Computed values

When Ba8Sn3GeP8 [P1] is calculated with PBEsol, the E_f is -0.85 eV/atom.
We ran PBEsol on K3SiH7 [P4/mbm, #127] and found that its E_f is -0.21 eV/atom.
When Al5IrTi2 [C2/m, #12] is calculated with LAK (remark: doubtful: it includes the strain energy of another functional's geometry), the E_f is -0.47 eV/atom.
We ran PET-OMat-S (machine-learned potential) on CoMo2B2 [Immm, #71] and found that its E_f is -0.50 eV/atom.